| Formula | Symmetry | Case | Theory | Remark | Result |
|---|---|---|---|---|---|
| LaFe₂AsN | Cmcm, no. 63 | - | SCAN | - | density of states within about 0.4 eV of the Fermi energy 0.655 states/eV per atom |
| Si₃Ge₂Sn | Pm, no. 6 | P dopant on a Si site (site 5 of 6), 1-in-12 replacement | r2SCAN | - | calculated ε(lowest unoccupied) − ε(highest occupied) 0.000 eV |
| Fe2Si | P-3m1 | Sb substituting for Si, 8.33% Sb | PBEsol | - | density of states within about 0.4 eV of the Fermi energy 0.696 states/eV per atom; spin polarisation near the Fermi level 20.44 %; total spin moment m_s of the cell 25.12 μB; maximum spin magnetic moment on a single atom 2.591 μB |
| TiPt₂Ga | P6₃/mmc, no. 194 | (101̄0) facet, 10.9 Å thick layer | TASK | - | density of states within about 0.2 eV of the Fermi energy 0.507 states/eV per atom |
| Sr₂Au₂PAs | P6̄m2, no. 187 | neutral Au vacancy (next to 3 As), supercell of 24 atoms | r2SCANh | - | calculated ε(lowest unoccupied) − ε(highest occupied) 0.000 eV |
| AgNCO | P21/m | As substituting for C, 1 in 8 | rVV10 | - | total spin moment m_s of the cell 1 μB; maximum spin magnetic moment on a single atom 0.286 μB |
| ordered Hf₀.₅Ti₄.₅Ge₃ | P312, no. 149 | - | HSEsol | - | density of states within about 0.4 eV of the Fermi energy 0.443 states/eV per atom |
| wolframite indium niobate | - | Zn dopant on a Nb site, 1-in-4 replacement | DD-RSH-CAM | - | calculated ε(lowest unoccupied) − ε(highest occupied) 0.792 eV; total spin moment m_s of the cell 3 μB; maximum spin magnetic moment on a single atom 0.913 μB |
| 2H-silver aluminate | - | Se dopant on an Ag site, 1-in-8 replacement | r2SCAN | doubtful | total spin moment m_s of the cell 0.125 μB; maximum spin magnetic moment on a single atom 0.028 μB |
| Co2Pt2Ni3 | R-3m | (11-20) surface, 5.2 Å film | r2SCAN | - | density of states within about 0.2 eV of the Fermi energy 0.972 states/eV per atom; spin polarisation near the Fermi level -62.84 %; maximum spin magnetic moment on a single atom 2.167 μB |
| AgCu5Zn4 | P4/mmm | (101) surface, 11.4 Å film | HSE06 | - | WF 4.1 eV |
| Zr₃Sb₄ | I4/mmm, no. 139 | Hf dopant on a Zr site (14-fold site), 1-in-15 replacement | HSE06 | - | energy of substitution 0.5 eV |